* tetragonal NiY2Zn7 [P-4m2], neutral nickel on the zinc site (site 1 of 5), supercell of 30 atoms: GGA-PBEsol density of states within about 0.4 eV of the Fermi level 0.600 states/eV per atom
* SrIrRh2Ga4 [R-3m], Ba substituting for Sr, 1 in 4: HSE density of states within about 0.4 eV of the Fermi level 0.306 states/eV per atom
* monoclinic Cr3Hf [C2/m], scandium at the hafnium position (16-fold site), 1-in-9 replacement: r²SCAN density of states within about 0.4 eV of the Fermi level 0.746 states/eV per atom
* orthorhombic CoIr3Si2 [Pmc2_1], neutral cobalt on the iridium site (next to 8 Ir and 5 Si), supercell of 24 atoms: HSEsol density of states within about 0.4 eV of the Fermi level 0.279 states/eV per atom, spin polarisation near the Fermi level 4.11 %, net spin moment of the cell 9.074 μB, largest spin moment on one atom 2.095 μB
* rhombohedral Mg2Pt3Si [R-3m]: r²SCAN density of states within about 0.4 eV of the Fermi level 0.248 states/eV per atom
* Au5CuBi [P4/mmm], Ni substituting for Cu, 1 in 4: r²SCAN density of states within about 0.4 eV of the Fermi level 0.401 states/eV per atom
* hexagonal Ga2Mg6Zn [P-62m]: GGA-PBEsol density of states within about 0.4 eV of the Fermi level 0.386 states/eV per atom
* anti-ThCr2Si2-type BiGd2O2: r²SCAN density of states within about 0.4 eV of the Fermi level 0.126 states/eV per atom, spin polarisation near the Fermi level -3.54 %, largest spin moment on one atom 6.913 μB